Simulation summary

Task: estimate the r²SCAN result for wurtzite Al$_{0.75}$Sc$_{0.25}$N containing 8.33 at.% gallium relative to total cations (+1% biaxially strained (0001) film, disorder represented by a single Al$_{32}$Sc$_{12}$Ga$_{4}$N$_{48}$ SQS, concerted polarization flip through the flat-layered hexagonal structure) (remark: the same calculation in r2SCAN+rVV10 missed its lab check; real films switch at far lower fields).
Answer: intrinsic coercive field from the path's steepest slope (forward) 24.6 MV/cm and intrinsic coercive field from the path's steepest slope (backward) 23.9 MV/cm

Q: What does r²SCAN give for an O atom (bonded to 1 In and 2 Ga; 3.53 Å from the defect) at interstitial H (charge -1; as a hydroxyl; nearest metals Ga at 2.4 Å, In at 2.5 Å, Ga at 2.6 Å, In at 2.6 Å and In at 2.7 Å) in non-crystalline In-Ga oxide of metal composition In:Ga = 2:1 (remark: not checked against measurements; a learned potential made the glass; metals trap two of the electrons, and in HSE06 such forms are almost never as stable as charge +1; without the cell's charged background, about 0.2 eV higher per unit of positive charge; with the core hole its sign may differ)?
A: The initial-state O 1s binding-energy shift (relative to its element's mean in the defect-free film) is 0.21 eV and the initial-state O 1s binding-energy shift (relative to the same atom without the defect) is -0.16 eV.

Q: What does rev-vdW-DF2 give for SiFI adsorbed on δ-Ni$_{2}$Si(100) (b < a < c setting) with Ni termination (remark: this method missed its lab check; an adsorbate has partly split)?
A: The formation energy (against HF(g), SiH4(g), HI(g) and H2(g)) is -3.74 eV.

Task: estimate the PBEsol on HSE06 geometries result for Ag$_\text{Si}$ in diamond cubic Si (No. 227) (charge 0, spin 1/2, about Cs symmetry, nucleus: Si with 4 Si at 2.35 to 2.36 Å, 3.78 Å from the atom with the most spin, mean of 4 alike) (remark: not the lowest state that a search found; not HSE06's ground state; may be spin-contaminated; sensitive to the k-mesh; rough, as it's sensitive to the k-mesh; the isotropic part lacks core polarization).
Answer: isotropic ²⁹Si hyperfine coupling a -18.4 MHz and axial ²⁹Si hyperfine coupling b (A∥ = a + 2b) -3.88 MHz

Q: What does r²SCAN + T-matrix and Boltzmann transport give for interstitial F in zinc-blende InP (F-43m) (charge -1, no free-carrier scattering, 1e20 defects/cm³) (remark: this method missed its lab check on dopants that give free carriers; the defect's scattering is probably a little low)?
A: The mean phonon-defect scattering rate (0.5 THz) is 0.036 ns⁻¹, the mean phonon-defect scattering rate (1 THz) is 0.88 ns⁻¹, the mean phonon-defect scattering rate (1.5 THz) is 9.2 ns⁻¹, the mean phonon-defect scattering rate (2 THz) is 31 ns⁻¹ and the mean phonon-defect scattering rate (3 THz) is 26 ns⁻¹.

Q: What does r²SCAN give for a Ga atom (bonded to 4 O; 2.55 Å from the defect) at interstitial H (charge +1; as a hydroxyl; nearest metals Ga at 2.3 Å, Ga at 2.4 Å, Ga at 2.5 Å, In at 3.1 Å and In at 3.2 Å) in non-crystalline In-Ga oxide of metal composition In:Ga = 1:5 (remark: not checked against measurements; a learned potential made the glass; without the cell's charged background, about 0.2 eV higher per unit of positive charge; with the core hole its sign may differ)?
A: The initial-state Ga 1s binding-energy shift (relative to its element's mean in the defect-free film) is 0.17 eV and the initial-state Ga 1s binding-energy shift (relative to the same atom without the defect) is 0.14 eV.

Task: estimate the scalar-relativistic r²SCAN result for an isolated pair of neutral F and Ga atoms (lowest electronic state found, relative to the separate atoms) (remark: not checked against measurements).
Answer: interaction energy (0.45 Å apart) 749.5 eV, interaction energy (0.5 Å apart) 545.1 eV, interaction energy (0.6 Å apart) 306.3 eV, interaction energy (0.7 Å apart) 182.5 eV, interaction energy (0.8 Å apart) 111.2 eV and interaction energy (0.9 Å apart) 64.61 eV

Task: estimate the r²SCAN ΔSCF on r²SCAN+rVV10 geometries result for a C atom (in C6H18N3Si; bonded to 3 H and N; one of 6 alike) of reacted SiH(NMe2)3 (split into C6H18N3Si (on Co and Si) and H (on Co)) on uncovered (111) face of CoSi$_{2}$ with a terminal silicon–cobalt–silicon trilayer (θ = 0.91 nm⁻²) (remark: its lab check passed, but had no case like this; other products may be lower).
Answer: core-level C 1s binding energy (from the Fermi level, calibrated to one measured line) 285.92 eV

Q: What does r²SCAN give for interstitial Al in amorphous Y$_{2}$O$_{3}$ (q = +1, mean over supercells) (remark: a learned potential made the glass; charge or spin leaves the guest in some cells)?
A: The Bader charge of Al (at the start of migration) is 2.00 e, the net spin moment (at the start of migration) is 0 μB, the distance from Al to its nearest atom (at the start of migration) is 1.77 Å and the strain energy of the glass (at the start of migration) is 4.95 eV.

Q: What does rev-vdW-DF2 give for an ordered monolayer of the carboxylic acid C9H18O2 (R-COOH → RCOO* + ½ H2, R = octyl) on adsorbate-free W(110) surface (areal density 4.04 nm⁻², 2-molecule supercell) (remark: this kind of calculation missed its lab check; a carboxylate has bent over, and binds through its carbon too)?
A: The monolayer thickness (from the uncoated surface's top atom to the molecules', not counting H) is 9.8 Å.

Q: What does rev-vdW-DF2 on r²SCAN+rVV10 geometries give for the reaction Si-H + HCl → Si-Cl + H2 of one molecule with one Si-H bond in a-SiC:H with 42 at.% H (modeled as Si$_{40}$C$_{44}$H$_{60}$) (at one typical bond of length 1.48 Å, where the Si under attack is bound to H at 1.48 Å and three C at 1.92, 1.93 and 2.03 Å, and the departing H to 1 Si) (remark: not checked against measurements; the glass is a bond-switching model)?
A: The energy of the molecule beside the bond before it reacts (relative to the free gas and the empty glass) is 0.33 eV.

Q: What does ωB97X-D3(BJ) give for an intermediate along the protonolysis pathway RhCl(CO)$_{2}$(g) + N$_{2}$H$_{4}$(g) → Rh(NH$_{2}$NH)(CO)$_{2}$(g) + HCl(g) (spin singlet, having only the reactant's H-N and the product's Rh-N among the reacting bonds)?
A: The Rh-Cl distance (bond that the reaction breaks) is 3.97 Å, the Rh-Cl Mayer bond order (bond that the reaction breaks) is 0.04, the H-N distance (bond that the reaction breaks) is 1.06 Å, the H-N Mayer bond order (bond that the reaction breaks) is 0.81, the Rh-N distance (bond that the reaction forms) is 2.05 Å and the Rh-N Mayer bond order (bond that the reaction forms) is 0.98.

Task: estimate the TASK on r²SCAN geometries result for InGaZnO4 (R3m) with Al on 11.1% of the Zn sites (1.4×10²¹ cm⁻³) (crystal with Ga and Zn in separate layers, periodic array of neutral dopants, at the undoped r2SCAN lattice, no spin-orbit coupling) (remark: the same calculation in HSE06 missed its lab check).
Answer: theoretical change in the band gap (undoped host with as many electrons in jellium) -0.034 eV, rise of the absorption edge (undoped host with as many electrons in jellium) 1.243 eV, optical effective mass (undoped host with as many electrons in jellium) 0.473 m_e and unscreened plasma energy (undoped host with as many electrons in jellium) 1.99 eV

Q: What does LAK on r²SCAN geometries give for InGaZnO$_{4}$ (space group R3m) doped with 1.4×10²¹ cm⁻³ Sn on 11.1% of the Ga sites (Ga and Zn on separate crystal planes, periodically arranged neutral dopants, cell fixed to the undoped r2SCAN one, spin-orbit interaction omitted) (remark: the same calculation in HSE06 missed its lab check)?
A: The theoretical change in the band gap (undoped host with as many electrons in jellium) is 0.017 eV, the rise of the absorption edge (undoped host with as many electrons in jellium) is 1.343 eV, the optical effective mass (undoped host with as many electrons in jellium) is 0.465 m_e and the unscreened plasma energy (undoped host with as many electrons in jellium) is 2.01 eV.

Task: estimate the rev-vdW-DF2//r²SCAN+rVV10 result for Hf(NMe2)4 adsorbed on hydroxylated monoclinic HfO2(001), with 7.6 bridging OH per nm² (coverage 0.95 × 10¹⁴ cm⁻², molecular state) (remark: not checked against measurements; at best metastable, as a reacted form is lower in r2SCAN+rVV10).
Answer: adsorption energy (negative if bound) -1.74 eV

Task: estimate the r²SCAN+rVV10 result for Li adatom on free-standing 1L 1H-WSe$_{2}$ with a V_W + 3V_Se defect complex of adjacent sites, cut from the upper face (at the highest point of the minimum-energy path through the sheet).
Answer: height above the sheet's mid-plane -0.79 Å, Bader charge of Li 0.86 e, Hirshfeld moment of Li 0.02 μB, net spin moment 1 μB, shortest Li-Se distance 2.39 Å and shortest Li-W distance 3.01 Å

Task: estimate the rev-vdW-DF2 result for the reaction Ni(acac)2* → Ni(CH3C(O)CC(CH3)O)(acac)* + H* on Al/Ni-terminated NiAl(110) precovered with 12.2 Al per nm² (1.64 nm² cell, acac: acetylacetonate).
Answer: C-H distance in the transition state (breaking bond) 1.89 Å, magnitude of the transition state's imaginary frequency (rigid slab) 1064 cm-1, net Bader charge on the adsorbate in the transition state -5.37 e and zero-point correction to the forward barrier -0.20 eV

Q: What does r²SCAN give for Si on Hf's site next to interstitial H in HfZrO4 (Pc) (polar orthorhombic phase, Hf and Zr in alternate (001) planes, charge +1, C1 symmetry, atom: the defect's Si, with 6 O and 1 H as neighbours) (remark: the structure may be metastable in r2SCAN)?
A: The on-site force constant (stiffest axis, with all other atoms held) is 27.1 eV/Å², the on-site force constant (middle axis, with all other atoms held) is 22.8 eV/Å² and the on-site force constant (softest axis, with all other atoms held) is 19.1 eV/Å².

Q: What does RPBE + defect scattering theory give for chlorine replacing aluminum in Os2Al3 (I4/mmm) (crystallographic Al site with multiplicity 4 and Wyckoff letter e) (remark: not checked against measurements; spin-orbit coupling would change it)?
A: The residual resistivity in the dilute limit (averaged over directions) is 30.7 μΩ cm per at.%.

Q: What does RPBE//rev-vdW-DF2 give for an adlayer of acac on Rh(211) (1.78 nm² cell, acac: acetylacetonate) (remark: not checked against measurements)?
A: The mean formation energy per adsorbate (3.9 per nm², against CH4(g), H2O(g) and H2(g)) is 7.25 eV.

Q: What does harmonic transition-state theory on optB88-vdW//rev-vdW-DF2 give for the reaction SiH2I2* → SiHI2* + H* on Si-terminated IrSi(011) (axes b < a < c) (remark: the same calculation in rev-vdW-DF2 missed its lab check on barriers; it probably has a faster way to split)?
A: The log10 of the forward rate constant in s⁻¹ (200 °C) is 11.7, the log10 of the forward rate constant in s⁻¹ (300 °C) is 11.8, the log10 of the forward rate constant in s⁻¹ (400 °C) is 11.9, the log10 of the backward rate constant in s⁻¹ (300 °C, per site at unit coverages) is -1.0 and the log10 of the reaction probability per collision from the gas (300 °C) is 0.0.

Q: What does r²SCAN give for an O atom (bonded to 3 In; 3.15 Å from the defect) at interstitial H (charge +1; as a hydroxyl; nearest metals Zn at 2.2 Å, Ga at 2.4 Å, In at 2.5 Å, In at 2.8 Å and In at 2.9 Å) in a-InGaZnO (In:Ga:Zn = 5:1:3) (remark: such values missed their lab check; a learned potential made the glass)?
A: The quadrupole coupling C_Q of ¹⁷O is 5.14 MHz and the field-gradient asymmetry η is 0.67.

Q: What does harmonic transition-state theory on RPBE//rev-vdW-DF2 give for CH$_{3}$NCH$_{2}$* dissociation to CH$_{3}$NCH* + H* on Si-terminated RhSi(011), a MnP-type structure indexed with b < a < c?
A: The log10 of the forward rate constant in s⁻¹ (200 °C) is 5.7, the log10 of the forward rate constant in s⁻¹ (300 °C) is 6.8, the log10 of the forward rate constant in s⁻¹ (400 °C) is 7.6, the log10 of the backward rate constant in s⁻¹ (300 °C, per site at unit coverages) is 7.1 and the log10 of the reaction probability per collision from the gas (300 °C) is -4.0.

Task: estimate the RPBE on rescaled PBEsol geometries result for the A step (close-packed, with a square microfacet) on the (111) surface of NiSi2 (fluorite structure, unreconstructed, terrace ending in a whole Si-Ni-Si layer, one layer high, from the vicinal (112) surface with terraces 8.8 Å wide, second lowest-energy edge termination in PBEsol at midway chemical potentials, whose least coordinated atom is Si with 5 neighbours, with 1 more Si atom per period than the crystal and its terraces would have) (remark: rough, as it depends on the slab's thickness; such dipoles came out smaller than the few measured ones).
Answer: step dipole moment per period (positive if it lowers the work function) -0.117 D